First-principles data

Compound  Symmetry  Theory  Remark  Result  lab value
cubic MnCu7  Fm-3m  r2SCAN  -  colour CIELAB (L*) 84; colour CIELAB (a*) -2; colour CIELAB (b*) 4; colour CIELAB (C*) 4  -
tetragonal Pt5GaSb  P4/mmm  r2SCAN  metallic, and in good metals electrons carry most of the heat  bulk over shear modulus 2.92; longitudinal sound speed 4.23 km/s; transverse sound speed 2.05 km/s; mean sound speed 2.31 km/s; Debye temperature 268 K; minimum lattice thermal conductivity 0.71 W/(m K)  -
rhombohedral CoIn(BO3)2  R-3  r2SCAN+U  -  electron mass (in the ab plane) 6.6 m_e; electron mass (along c) 5.7 m_e  -
CuGaO2  I-42d  HSE06  -  theoretical band gap 0.41 eV  CuGaO2 (delafossite): optical gap 3.6 eV (direct absorption edge)
hexagonal PbTe  P6_3/mmc  r2SCAN+rVV10  -  field gradient Vzz (Pb) -5.57 ×10²¹ V/m²; field gradient's asymmetry (Pb) 0.00; field gradient Vzz (Te) 2.28 ×10²¹ V/m²; field gradient's asymmetry (Te) 0.00  -
KDyMgCl6  P-31c  r2SCAN+rVV10 shifted to the HSE06 gap  -  refractive index at 589 nm (across c) 1.68; refractive index at 589 nm (along c) 1.66  -
monoclinic K3NpSb2Se6  C2/m  r2SCAN+rVV10  -  nearest neighbours (Sb–Se) 2.90 Å; nearest neighbours (Np–Se) 2.95 Å; nearest neighbours (K–Se) 3.25 Å  -
orthorhombic Mg2H3F  Cmcm  r2SCAN  -  energy of formation -1.14 eV per atom  -
tetragonal WCrSi4  P4/mmm  r2SCAN  -  shear modulus 199 GPa; Young's modulus 460 GPa; Poisson ratio 0.16; density 7.66 g/cm³; hydrostatic bulk modulus 221 GPa; universal anisotropy index 0.13  -
tetragonal Sc2Mg2AgAu2Zn  P-4m2  r2SCAN  -  states at the Fermi level 0.53 per eV per atom  -
monoclinic ScZrGaAl  P2/m  r2SCAN  -  nearest neighbours (Sc–Ga) 2.97 Å; nearest neighbours (Zr–Al) 2.97 Å  -
FeCoRh  I4mm  r2SCAN  -  interband ε2 (3 eV) 23; interband ε2 (5 eV) 6.3  -
rhombohedral Na2CdNiCl6  R3  r2SCAN+U  -  volume 22.6 Å³ per atom  -
orthorhombic Ti5V5Si6  Amm2  r2SCAN  -  volume 14.1 Å³ per atom  -
monoclinic Ca3YMn4O12  Pm  HSE06  -  sizes of the largest moments within atomic spheres (Mn) 2.90 μB  -
MnRh14Ir  P4/mmm  r2SCAN  -  states at Fermi level with spin-orbit coupling 1.08 per eV per atom; cohesive energy with spin-orbit coupling 5.27 eV/atom  -
hexagonal ZrZn5  P6/mmm  r2SCAN  -  absorption of a small sphere in water (400 to 700 nm) 12 μm²/μm³; absorption of a small sphere in water (700 to 1350 nm) 5.0 μm²/μm³  -
triclinic Cs2MoBrCl6  P-1  r2SCAN+U+rVV10  -  mean electron mass 3.50 electron masses  -
monoclinic Ti2Pd6Pt  C2/m  r2SCAN  -  field gradient Vzz (Ti) -0.60 ×10²¹ V/m²; field gradient's asymmetry (Ti) 0.58; quadrupole coupling size (Ti) 3.58 MHz; highest NQR line (Ti) 0.740 MHz  -
C12H12Cl2GaN  P21  r2SCAN+rVV10  -  nearest neighbours (H–C) 1.08 Å; nearest neighbours (C–C) 1.37 Å; nearest neighbours (N–C) 1.47 Å; nearest neighbours (Ga–C) 1.94 Å; nearest neighbours (Ga–Cl) 2.18 Å  -
orthorhombic Mn3C2  Pnma  r2SCAN  -  states at the Fermi level per eV per atom of its element (Mn 3d) 0.61; states at the Fermi level per eV per atom of its element (C 2p) 0.18  -
triclinic Mn3Cr3Te2O16  P1  r2SCAN+U  -  sizes of spin moments (with spin-orbit coupling, Cr) 2.38 μB; net spin moment (with spin-orbit coupling) 19.00 μB per formula unit  -
trigonal EuMg2Sb2  P-3m1  r2SCAN+rVV10  -  electrons per atom (filled shells, Eu 5d) 1.5; electrons per atom (filled shells, Eu 4f) 7.0; band centre from the valence band top (filled shells, Eu 4f) -0.22 eV; electrons per atom (filled shells, Sb 5s) 1.6; band centre from the valence band top (filled shells, Sb 5s) -9.78 eV; electrons per atom (filled shells, Sb 5p) 4.5  -
Mg3Al5  P63/mmc  r2SCAN  -  unscreened plasma energy of free electrons 5.11 eV; lowest plasmon 13.65 eV; plasmonic quality −ε1/ε2 at 633 nm 1.5; sunlight absorbed by an opaque piece 16 %; daylight through a 10 nm film 12 %; width of hyperbolic range 0.00 eV  -